Calculated properties

DD-PBE0 on HSE06 geometries gives the point defect Mo_Hf in monoclinic hafnium dioxide in P21/c (q = -1, S = 3/2, approximately C1 symmetry) a total spin-up minus spin-down population of the Hf atoms of 0.07 electrons, a total spin-up minus spin-down population of the Mo atoms of 2.43 electrons and a total spin-up minus spin-down population of the O atoms of 0.50 electrons.